Calculations on half-Heusler TiPtSn [F-43m, #216] with r²SCAN with spin–orbit coupling (remark: The undoped crystal's own electrons and holes change the coefficient by 10 μV/K or more up to 10¹⁸ per cm³ at 600 K and up to 10¹⁹ at 900 K, and the second set's often at heavier doping and lower temperature too. Those values hang on the gap, and on giving electrons and holes the same relaxation time) yield an intrinsic conductivity normalised by the relaxation time τ at 600 K of 0.0029 ×10¹⁸ per Ω m s and an intrinsic conductivity normalised by the relaxation time τ at 900 K of 0.091 ×10¹⁸ per Ω m s.
With HSE06 with spin–orbit coupling, we obtain for orthorhombic LiP5 [Pna21, #33] an intrinsic conductivity normalised by the relaxation time τ at 900 K of 5.6e-05 ×10¹⁸ per Ω m s.
With r²SCAN with spin–orbit coupling, we obtain for BiPdSbO6 [P312] (remark: The undoped crystal's own electrons and holes change the coefficient by 10 μV/K or more up to 10¹⁹ per cm³ at 900 K, and the second set's often at heavier doping and lower temperature too. Those values hang on the gap, and on giving electrons and holes the same relaxation time. r2SCAN usually makes a gap too narrow. HSE06 gives these bands a gap of 1.62 eV) an undoped electrical conductivity over relaxation time along the a axis at 600 K of 0.00079 ×10¹⁸ per Ω m s, an undoped electrical conductivity over relaxation time along the a axis at 900 K of 0.029 ×10¹⁸ per Ω m s, an undoped conductivity σ along lattice vector c divided by scattering time τ at 600 K of 0.00093 ×10¹⁸ per Ω m s and an undoped conductivity σ along lattice vector c divided by scattering time τ at 900 K of 0.033 ×10¹⁸ per Ω m s.
With r²SCAN with spin–orbit coupling, we obtain for monoclinic InSbSe [Cm, #8] an intrinsic conductivity normalised by the relaxation time τ at 600 K of 4.5e-05 ×10¹⁸ per Ω m s and an intrinsic conductivity normalised by the relaxation time τ at 900 K of 0.0039 ×10¹⁸ per Ω m s.
Calculations on tetragonal dysprosium oxide telluride (Dy2O2Te) [I4/mmm, #139] with HSE06 yield an undoped electrical conductivity over relaxation time along the a axis at 900 K of 0.0012 ×10¹⁸ per Ω m s and an undoped conductivity σ along lattice vector c divided by scattering time τ at 900 K of 3.4e-05 ×10¹⁸ per Ω m s.
Calculations on orthorhombic Ca3Al2Ge2 [Immm, #71] with r²SCAN with spin–orbit coupling (remark: The undoped crystal's own electrons and holes change the coefficient by 10 μV/K or more up to 10²¹ per cm³ at 300 K, up to 10²¹ at 600 K and up to 10²¹ at 900 K, and the second set's often at heavier doping and lower temperature too. Those values, of which some even have their sign reversed, hang on the overlap, and on giving electrons and holes the same relaxation time. r2SCAN can close a real gap. HSE06 gives these bands no gap) yield an undoped electrical conductivity over relaxation time along the a axis at 300 K of 210 ×10¹⁸ per Ω m s, an undoped electrical conductivity over relaxation time along the a axis at 600 K of 200 ×10¹⁸ per Ω m s, an undoped electrical conductivity over relaxation time along the a axis at 900 K of 200 ×10¹⁸ per Ω m s, an undoped electrical conductivity over relaxation time along the b axis at 300 K of 200 ×10¹⁸ per Ω m s, an undoped electrical conductivity over relaxation time along the b axis at 600 K of 200 ×10¹⁸ per Ω m s and an undoped electrical conductivity over relaxation time along the b axis at 900 K of 200 ×10¹⁸ per Ω m s.
Calculations on monoclinic SnSe3 [P21/m, #11] with HSE06 with spin–orbit coupling yield an intrinsic conductivity normalised by the relaxation time τ at 300 K of 40 ×10¹⁸ per Ω m s, an intrinsic conductivity normalised by the relaxation time τ at 600 K of 44 ×10¹⁸ per Ω m s and an intrinsic conductivity normalised by the relaxation time τ at 900 K of 51 ×10¹⁸ per Ω m s.
Calculations on hexagonal SmAgPb [P63mc, #186] with r²SCAN with spin–orbit coupling (remark: The undoped crystal's own electrons and holes change the coefficient by 10 μV/K or more up to 10²⁰ per cm³ at 300 K, up to 10²⁰ at 600 K and up to 10²¹ at 900 K, and the second set's often at heavier doping and lower temperature too. Those values, of which some even have their sign reversed, hang on the overlap, and on giving electrons and holes the same relaxation time. r2SCAN can close a real gap. In the DFT code and without spin-orbit coupling, HSE06 gives these bands no gap) yield an intrinsic conductivity normalised by the relaxation time τ at 300 K of 50 ×10¹⁸ per Ω m s, an intrinsic conductivity normalised by the relaxation time τ at 600 K of 50 ×10¹⁸ per Ω m s and an intrinsic conductivity normalised by the relaxation time τ at 900 K of 52 ×10¹⁸ per Ω m s.